Computed values

RPBE on rescaled r2SCAN geometries gives a free-standing 0.93 nm diameter [110] nanowire of TiAl (P4/mmm) (indices of the four-atom cell, 12 atoms per repeat, as Al6Ti6) (remark: a lower magnetic state may have been missed) a DOS at EF of 1.09 states/(eV atom).
r2SCAN with HSE06 band edges predicts that interstitial Co in Aurivillius-phase SrBi2Ta2O9 (Cmc21) (in the growth that favours it most, with chemical potentials relative to the elements of -0.24 eV for Co) (remark: a lower state may be missing; not checked against measurements) has a formation energy at the VBM for charge state +4 of -6.66 eV, a formation energy at the VBM for charge state +3 of -5.33 eV, a formation energy at the VBM for charge state +2 of -3.31 eV, a formation energy at the VBM for charge state +1 of -0.77 eV, a formation energy at the VBM for charge state -1 of 6.72 eV and a defect formation energy at mid-gap of 0.32 eV.
HSE06 predicts that a substitutional Au impurity complexed with a substitutional Te impurity (Au_Si–Te_Si) in diamond cubic Si (global-minimum configuration found for each charge state) (remark: the spin is unsure) has a ΔEf (q = +1, EF = E_VBM) at a hydrostatic volume change ΔV/V0 = -1.5% of 147 meV, a ΔEf (q = +1, EF = E_VBM) at a hydrostatic volume change ΔV/V0 = +1.5% of -144 meV, a formation energy shift for q = +1 at EF = EV under -2% in-plane biaxial strain on (001), energetically preferred orientation of 141 meV, a formation energy shift for q = +1 at EF = EV under +2% in-plane biaxial strain on (001), energetically preferred orientation of -275 meV and a change in defect formation energy at +1% strain under uniaxial stress along [110] for charge state +1, most favorable orientation, Fermi level at the VBM of -94 meV.
RPBE//rev-vdW-DF2 predicts that the step CH3OH* → CH2OH* + H* on hfac-precovered Ir(211) (1.6 hfac/nm²) (1.82 nm² cell, hfac: hexafluoroacetylacetonate) (remark: any barrier to entering the layer is left out) has an ETS − E(gas-phase reactant) of -0.16 eV.
r²SCAN predicts that an Al dopant on a Si site complexed with a C-site vacancy (Al_Si–V_C) in 4H-SiC (P63mc, #186) (4H polytype, charge -2, Cs symmetry, atom: the defect's Al, with 3 C and 1 Si as neighbours) has a single-atom spring constant k_max along the stiffest direction with all other atoms clamped of 13.5 eV/Å², an intermediate principal value of the onsite force-constant tensor Φii (all other atoms clamped) of 11.9 eV/Å² and a minimum principal value of the onsite force-constant tensor Φii (all other atoms clamped) of 8.10 eV/Å².
HSE06 on r2SCAN geometries predicts that a Zn atom (bonded to 4 O; 3.56 Å from the defect) at interstitial H (charge -1; as H on metal; nearest metals In at 1.8 Å, In at 2.2 Å, In at 2.8 Å, In at 3.0 Å and In at 3.3 Å) in amorphous ternary oxide containing indium and zinc in a mole ratio of 5 to 1 (remark: such values missed their lab check; a learned potential made the glass; the structure isn't a minimum in HSE06; usually not the lowest form at this charge) has a ⁶⁷Zn quadrupolar coupling constant C_Q of -15.3 MHz.
r2SCAN+rVV10 gives the reaction Co(Me2amd)2* + 2 H* (on O) → Co vacancy holding 2 H + Co(Me2amd)2(g) (Me2amd = N,N'-dimethylacetamidinate) at a top Co atom (originally bonded to 5 O) on clean CoO(100) slab (periodic surface cell, 1.42 nm² in area) (remark: not checked against measurements; a structure isn't fully relaxed; another spin state is close in energy; crowded by its periodic images; includes a rearrangement of the surface) an energy change on desorption of the etch product of 3.67 eV.
rev-vdW-DF2 gives SiClI adsorbed on Mo/Si-terminated tetragonal MoSi2(110) (remark: some starts fell apart, so it may be short-lived) a total net Bader charge summed over the adsorbate atoms of -0.54 e, a ΔΦ upon adsorption (1 adsorbate per 1.25 nm²) of 0.43 eV and a highest harmonic vibrational frequency of the adsorbate of 288 cm⁻¹.
LDA on r2SCAN+rVV10 geometries predicts that a free-standing (001) slab of monoclinic (P21/c) ZrO2 with 6 cation layers (bare 2×1 supercell of 54 Å² with 1 Be substituting for Zr and 1 O vacancy, dopants in cation layer 2 from the surface) (remark: not checked against measurements) has a dopant solution energy per Be atom, wurtzite BeO consumed and monoclinic ZrO2 released of 1.888 eV per Be and a vacuum-level step change ΔΔE_vac (doped minus undoped, dopant side minus opposite side) of -0.05 eV.
PBEsol predicts that the band of the bend of CH bonded to two C and W (mixed with the bend of CH bonded to two C and three W; C-C stretch of CH bonded to two C and W; the higher in wavenumber of 2 such; one mode per cell) at the reacting site after the step RuCp2 → Ru(C5H5)* + C5H5* on bare W(110) (1.1 nm² cell) (remark: such values missed their lab check in r2SCAN+rVV10; the product may have lower forms) has a harmonic vibrational wavenumber ν̃ of 971 cm⁻¹.
r2SCAN on HSE06 geometries gives F on O's site next to P on Si's site in Si2N2O (Cmc21) (charge -1, spin 1/2, about C1 symmetry, nucleus: Si with 1 O at 1.64 Å and 3 N at 1.66 to 1.76 Å, 3.42 Å from the atom with the most spin, mean of 2 alike) (remark: this charge is never the stable one) a spin-up minus spin-down electron count in the atom's Voronoi cell of 0.019 electrons.
ωB97M-V//ωB97X-D3(BJ) predicts that the gas-phase ligand exchange Sc(N(CH3)2)3 + Zn(C2H5)2 → Sc(N(CH3)2)2(C2H5) + Zn(N(CH3)2)(C2H5) (remark: not checked against measurements) has a ΔHr(T = 298 K) of 75.5 kJ mol⁻¹, a free enthalpy of reaction ΔrG at 100 °C and 1 bar of 67.3 kJ mol⁻¹, a free enthalpy of reaction ΔrG at 200 °C and 1 bar of 65.1 kJ mol⁻¹, a free enthalpy of reaction ΔrG at 300 °C and 1 bar of 62.9 kJ mol⁻¹ and a free enthalpy of reaction ΔrG at 400 °C and 1 bar of 60.7 kJ mol⁻¹.
r2SCAN+rVV10 gives Fe_5/O-TiN(111) (full O layer on the next N sites) (lowest-energy non-flat-lying structure) (remark: an idealized termination) a d_min(Fe-Fe) in the cluster of 2.29 angstrom, a d_min(O_surf) of 2.04 angstrom, a net Bader charge of the cluster of 2.76 e, a net spin magnetisation of the cluster by Hirshfeld partitioning of 16.8 μB and an adhesion energy relative to the free cluster frozen in its supported geometry (positive = bound) of 5.45 eV.
r2SCAN+rVV10 with HSE06 band edges predicts that a Bi dopant on an As site (Bi_As) in ordered AlSb0.5As0.5 (P-4m2, #115) (atomically ordered alloy, each species in equilibrium with its pure elemental phase) (remark: not checked against measurements) has a defect formation energy at mid-gap of 1.24 eV and a defect charge state q (EF at midgap) of 0.00 e.
r2SCAN+rVV10 gives the band of the rock of CH3 bonded to N (mixed with the antisymmetric N-C stretch of CH3 bonded to N; the 2nd highest in wavenumber of 4 such; 13 modes per cell) at the reacting site after the step Ta(NMe2)5 → Ta(NMe2)4* + NMe2* on bare Ru(0001) (1.0 nm² cell) (remark: such values missed their lab check in r2SCAN+rVV10; the product may have lower forms) an intensity-weighted harmonic frequency ΣI_iω_i/ΣI_i of 1103 cm⁻¹ and a harmonic wavenumber with deuterium substituted for hydrogen of 878 cm⁻¹.
r2SCAN molecular dynamics predicts that the recoil ejection of O from the surface of chlorinated monoclinic HfO2(-111) with 2.3 terminal and 6.9 bridging Cl per nm² (1.31 nm² slab at 0 K, O launched at 13.65 eV along the outward normal from 3.14 Å below the top atom, 4 bonds to substrate Hf, single run) has a height gained by the oxygen atom after 4.25 fs of 0.54 angstrom, a height gained by the oxygen atom after 8.78 fs of 1.07 angstrom, a height gained by the oxygen atom after 13.02 fs of 1.52 angstrom, a height gained by the oxygen atom after 19.13 fs of 2.05 angstrom, a height gained by the oxygen atom after 26.32 fs of 2.58 angstrom and a height gained by the oxygen atom after 32.56 fs of 3.02 angstrom.